According to r2SCAN meta-GGA, orthorhombic Ba2Sr2BeO5 in Immm has a computed minimum direct energy gap of 2.94 eV.

At the r2SCAN meta-GGA level, NiPdF4 in P21/c shows a maximum local magnetic moment of 1.70 μB, a magnetization of 0.00 T and an energy gain of the FM state over the most stable alternative spin configuration of -41 meV per magnetic atom.

According to r2SCAN+rVV10, monoclinic Mn2Sc2S5 in Cm has a computed band gap Eg of 1.0 eV.

At the DFT (PBEsol) level, monoclinic La4Co5Ru in C2/m shows a shear modulus G of 18 GPa and an elastic modulus (E) of 51 GPa.

At the r2SCAN+rVV10 level, SbSiTe4 in P-3 shows a net spin moment of 0.0 μ_B/atom.

According to r2SCAN+rVV10, VSCl in P21/m has a volume of 20 Å³/atom.

At the r2SCAN meta-GGA level, triclinic Cu2Zr6O13 in P-1 (spin polarization neglected) shows a volume of 13 Å³/atom.

According to r2SCAN meta-GGA, hexagonal BaCeN2 in P6_3/mmc has an ion-clamped dielectric constant (r²SCAN) of 9.56.

According to r2SCAN+rVV10, tetragonal Cu2CdO2 in P-4c2 has a K0 of 106 GPa.

At the r2SCAN+U level, orthorhombic SrNiHf2O6 in Pmn2_1 shows a volume of 12 Å³/atom.

At the r2SCAN+rVV10 level, orthorhombic In2GeSe5 in Cmce shows a net spin moment of 0.0 μ_B/atom.

According to r2SCAN meta-GGA, φ-Mn3Al10 has a shear modulus G of 72 GPa and an elastic modulus (E) of 175 GPa.